Computed values

* TlNbO4 (Pnc2), on the lattice of InNbO4: DFT-r2SCAN static k value 28.4
* SrCdC₂N₄ (R3̄m), 2:2 superlattice: PET-OMat-S (machine-learned potential) formation energy from the elements -0.45 eV/atom